adsorbate-free β-Ga2O3(010), reaction Ga* + 3 HCl(g) + PMe3(g) → Ga vacancy holding 3 H + GaCl3(PMe3)(g) at a top Ga atom (originally bonded to 3 O), lateral cell area of 1.37 nm² / r²SCAN+rVV10 (remark: not checked against measurements; the surface is metastable, as it has a lower form) / ΔE_overall per atom removed -5.61 eV
LaCl3(10-10) facet, reaction La* + 3 Cl* + 2 Hhfac(g) → La vacancy + LaCl(hfac)2(g) + 2 HCl(g) at a top La atom (originally bonded to 8 Cl), lateral cell area of 1.96 nm² / RPBE//r²SCAN+rVV10 (remark: r2SCAN+rVV10 missed its lab check on which materials etch) / ΔE_overall per atom removed 1.53 eV
HfF4(100) + 1 HfF4 unit, reaction Hf* + 4 F* + Sn(acac)2(g) → HfF3(acac)(g) + SnF(acac)(g) at the added Hf atom (originally bonded to 6 F), lateral cell area of 1.52 nm² / ωB97M-V//r²SCAN+rVV10 (remark: r2SCAN+rVV10 missed its lab check on which materials etch) / ΔE_overall per atom removed 1.64 eV
crystalline ZrF4 (C2/c), etch reaction ZrF4(s) + 2 HBr(g) → ZrF2Br2(g) + 2 HF(g) / RPBE//r²SCAN+rVV10 (remark: only r2SCAN+rVV10 has a lab check's verdict) / ΔE_overall per atom removed 0.84 eV
(10-10) surface of fluorinated wurtzite-type ZnO, 11.9 F atoms/nm², reaction Zn* + 2 F* + Al(CH3)3(g) → Zn vacancy + ZnF(CH3)(g) + AlF(CH3)2(g) at a top Zn atom (originally bonded to 4 F and 1 O), lateral cell area of 1.34 nm² / RPBE//r²SCAN+rVV10 (remark: r2SCAN+rVV10 missed its lab check on which materials etch; the surface is metastable, as it has a lower form) / ΔE_overall per atom removed -0.08 eV
bulk Ir (Fm-3m), etch reaction Ir(s) + 3 HCOOH(g) → Ir(HCOO)3(g) + 1.5 H2(g) / RPBE//r²SCAN+rVV10 (remark: only r2SCAN+rVV10 has a lab check's verdict) / ΔE_overall per atom removed 3.15 eV
F-terminated α-Al2O3(0001) (15.3 F/nm²), reaction Al* + 3 F* + 2 PMe3(g) → Al vacancy + AlF3(PMe3)2(g) at a top Al atom (originally bonded to 3 O and 3 F), lateral cell area of 1.37 nm² / ωB97M-V//r²SCAN+rVV10 (remark: not checked against measurements) / ΔE_overall per atom removed 2.55 eV
GaF3(01-12) at its fivefold site, reaction Ga* + 3 F* + Hacac(g) → Ga vacancy + GaF2(acac)(g) + HF(g) at a top Ga atom (originally bonded to 5 F), lateral cell area of 2.01 nm² / RPBE//r²SCAN+rVV10 (remark: r2SCAN+rVV10 missed its lab check on which materials etch) / ΔE_overall per atom removed 1.55 eV